Computed values

At the r²SCAN molecular dynamics level, one impact of a neutral 25 eV Ar atom on bare non-crystalline Al2O3 (normal-incidence trajectory aimed 0.1 Å off the highest atom (O), 0.10 Å from O at the top and 1.49 Å from Al at depth 0.5 Å below the top, slab at 0 K, depths from the highest host atom, positive downward) (remark: one trajectory, not a mean; a learned potential made the glass) shows a projectile depth after 1.2 fs of -3.32 Å, a projectile depth after 7.1 fs of -2.67 Å, a projectile depth after 13.1 fs of -2.02 Å, a projectile depth after 19.8 fs of -1.39 Å, a projectile depth after 21.4 fs of -1.27 Å and a projectile depth after 31.9 fs of -0.76 Å.
At the r²SCAN molecular dynamics level, one impact of a neutral 25 eV Ar atom on bare Cu(100) (incident along the normal, aimed at a point 0.1 Å from the highest Cu atom, on a line that passes 0.10 Å from Cu at the top and 1.69 Å from Cu 1.8 Å below the top, slab at 0 K, depths below the host's highest atom, negative above it) (remark: one trajectory, not a mean) shows a projectile depth after 45.6 fs of -1.63 Å, a projectile depth after 63.2 fs of -2.25 Å, a projectile depth after 79.6 fs of -2.86 Å and a projectile depth after 95.6 fs of -3.44 Å.
According to r²SCAN molecular dynamics, one impact of a neutral 25 eV F atom on fluorinated (-111) facet of m-HfO2 carrying 18.3 F per nm² (perpendicular incidence, target point 0.1 Å from the highest Hf, line 0.54 Å from F lying 1.8 Å above the top and 0.10 Å from Hf lying at the top, substrate at 0 K, depth zero at the host's highest atom and negative above it) (remark: one trajectory, not a mean) has a projectile depth after 0.6 fs of -4.54 Å, a projectile depth after 4.5 fs of -3.91 Å, a projectile depth after 8.5 fs of -3.28 Å, a projectile depth after 12.9 fs of -2.66 Å, a projectile depth after 14.4 fs of -2.50 Å and a projectile depth after 19.7 fs of -2.14 Å.
According to r²SCAN molecular dynamics, one impact of a neutral 25 eV Ar atom on bare Al(100) slab (launched straight down at a 0 K slab, toward a spot 0.1 Å from the highest Al atom, on a line 0.10 Å from a top Al and 1.90 Å from another Al 2.1 Å below the top, depths counted down from the highest host atom, negative values lying above it) (remark: one trajectory, not a mean) has a projectile depth after 1.2 fs of -3.87 Å, a projectile depth after 7.1 fs of -3.22 Å, a projectile depth after 13 fs of -2.57 Å, a projectile depth after 19.1 fs of -1.92 Å, a projectile depth after 26 fs of -1.30 Å and a projectile depth after 27.5 fs of -1.22 Å.
According to r²SCAN molecular dynamics, one impact of a neutral 25 eV H atom on reconstructed F-terminated amorphous SiO2 (0° off-normal, 0 K slab, initial line of flight 0.56 Å from F (z = 1.4 Å) and 0.92 Å from Si (z = 2.3 Å), depth z positive into the slab from the outermost host atom) (remark: one trajectory, not a mean; a learned potential made the glass) has a projectile depth after 68.4 fs of -1.45 Å.
At the r²SCAN molecular dynamics level, one impact of a neutral 50 eV Ar atom on bare Mo(110) (incident at 75° from the normal, on a line that passes 1.83 Å from Mo at the top and 1.43 Å from Mo at the top, slab at 0 K, depths below the host's highest atom, negative above it) (remark: one trajectory, not a mean) shows a projectile depth after 153.8 fs of -4.37 Å.
According to r²SCAN molecular dynamics, one impact of a neutral 25 eV Ar atom on adsorbate-free TiN(100) (normal-incidence trajectory aimed 0.1 Å off the highest atom (N), 0.10 Å from N at the top and 0.10 Å from Ti at depth 2.2 Å below the top, slab at 0 K, depths from the highest host atom, positive downward) (remark: one trajectory, not a mean) has a projectile depth after 1.2 fs of -3.57 Å, a projectile depth after 7.1 fs of -2.92 Å, a projectile depth after 13.1 fs of -2.27 Å, a projectile depth after 19.4 fs of -1.63 Å, a projectile depth after 23.9 fs of -1.26 Å and a projectile depth after 28.5 fs of -0.98 Å.
At the r²SCAN molecular dynamics level, one impact of a neutral 5 eV H atom on initially clean Si(100)-p(2×2) buckled-dimer surface with Cl at a coverage of 10.2 × 10¹⁴ cm⁻² (perpendicular incidence, target point 0.1 Å from the highest Si, line 1.85 Å from Cl lying 1.0 Å above the top and 0.10 Å from Si lying at the top, substrate at 0 K, depth zero at the host's highest atom and negative above it) (remark: one trajectory, not a mean) shows a projectile depth after 0.3 fs of -3.39 Å, a projectile depth after 2.3 fs of -2.76 Å, a projectile depth after 4.4 fs of -2.14 Å, a projectile depth after 6.6 fs of -1.51 Å, a projectile depth after 8.9 fs of -1.06 Å and a projectile depth after 10.6 fs of -1.24 Å.
At the r²SCAN molecular dynamics level, one impact of a neutral 35 eV Ar atom on GaN(0001) with an Cl to top-Ga ratio of 3:4 (incidence along the surface normal, impact parameter 1.42 Å with respect to Cl at height 1.8 Å and 0.16 Å with respect to Ga at depth 0.1 Å, surface temperature 0 K, depth counted downward from the top host atom) (remark: one trajectory, not a mean) shows a projectile depth after 34.6 fs of -1.44 Å, a projectile depth after 39.3 fs of -1.13 Å, a projectile depth after 58.1 fs of -0.88 Å, a projectile depth after 108.5 fs of -2.59 Å, a projectile depth after 147.5 fs of -4.33 Å and a projectile depth after 172.2 fs of -5.53 Å.
At the r²SCAN molecular dynamics level, one impact of a neutral 15 eV Ar atom on bare MgO(100) (incident along the normal, aimed at a point 0.1 Å from the highest Mg atom, on a line that passes 0.10 Å from Mg at the top and 0.09 Å from O 2.1 Å below the top, slab at 0 K, depths below the host's highest atom, negative above it) (remark: one trajectory, not a mean) shows a projectile depth after 97 fs of -2.19 Å, a projectile depth after 115 fs of -2.90 Å, a projectile depth after 130 fs of -3.51 Å and a projectile depth after 145 fs of -4.11 Å.
According to r²SCAN molecular dynamics, one impact of a neutral 5 eV Cl atom on NH2/NH-terminated amorphous Si3N4 after structural rearrangement (θ = 0°, aim point 0.1 Å from the topmost Si atom, impact parameters 0.60 Å to H at 0.7 Å above the top and 0.66 Å to N at the top, T = 0 K, depth positive below the host's topmost atom and negative above) (remark: one trajectory, not a mean; a learned potential made the glass) has a projectile depth after 1.3 fs of -3.66 Å, a projectile depth after 13.3 fs of -3.01 Å, a projectile depth after 25.3 fs of -2.37 Å, a projectile depth after 39.2 fs of -1.75 Å, a projectile depth after 58.4 fs of -1.15 Å and a projectile depth after 80.2 fs of -0.60 Å.